Simulation summary

r2SCAN run on YIn2N3 in P-3m1, neutral Y vacancy, 24-atom cell finished: net spin magnetic moment per cell = 3 μB, largest atomic spin magnetic moment = 0.256 μB